At the PBEsol level, rhombohedral calcium indium tin oxide CaIn2SnO6 (R3) ((10-10) plane strained biaxially by +0.75%) shows an energy relative to the unstrained cell of 0.993 meV/atom and a mean in-plane stress, positive in tension of 1.625 GPa.

At the PBEsol level, SrSnSO6 (P312) (remark: without LO-TO splitting) shows a highest zone-center phonon of 723 cm-1.

According to SOGGA, Ti3Zn2In (Cmmm) has a density of states within about 0.2 eV of the Fermi level of 1.022 states/eV per atom and a largest spin moment on one atom of 0.071 μB.

According to PBEsol, orthorhombic Ta2TiMo9 intermetallic (Immm) has a formation energy of -0.12 eV/atom.

At the r2SCAN level, orthorhombic VSiC2 (Pmn21) shows a volume of 10.9 Å³/atom.

According to HSE06, MnPd2In (Fm-3m) (+1.5% biaxial strain in the (001) plane) has a magnetic moment of 1.17 μB/atom.

According to PBEsol, hexagonal scandium indium selenide ScInSe2 (P63/mmc) ((0001) plane strained biaxially by +1%) has a volume of 24.4 Å³/atom.

At the PET-OMat-S (machine-learned potential) level, tetragonal Sm2ZnAl intermetallic (P4/mmm) (using the Sm2ZnIn cell parameters) (remark: without LO-TO splitting) shows a highest zone-center phonon of 197 cm-1.

At the PET-OMAD-S (machine-learned potential) level, hexagonal YZn2Al3 intermetallic (P6/mmm) shows a formation energy of -0.28 eV/atom.

At the MACE-MPA-0 (machine-learned potential) level, tetragonal AgHg2BSe4 (I-4) ((001) plane strained biaxially by +0.8%) (remark: without LO-TO splitting) shows a highest zone-center phonon of 473 cm-1.

According to N12-SX, monoclinic ordered Sn0.5Ge0.5Se2 (C2/m) (+1.5% biaxial strain parallel to (100), zero out-of-plane strain) has a calculated band gap of 0.89 eV.

At the AM05 level, orthorhombic Ca3Cd2 intermetallic (Immm) shows a volume of 30.9 Å³/atom.

At the HSE06 level, BaSrNi2O6 (Fm-3m) shows a calculated band gap of 0.00 eV.

At the r2SCAN level, WV2C2 (R-3m) shows a formation energy of -0.33 eV/atom.

According to r2SCAN+D3(BJ), trigonal Hf2TaSe4Te2 (P3m1) (+1% uniaxial strain parallel to [1-100]) has a density of states within about 0.2 eV of the Fermi level of 0.354 states/eV per atom, an energy relative to the unstrained cell of 0.831 meV/atom and a uniaxial stress, positive in tension of 1.025 GPa.

According to optB86b-vdW, hexagonal SrCd5 intermetallic (P6/mmm) has a density of states within about 0.2 eV of the Fermi level of 0.377 states/eV per atom.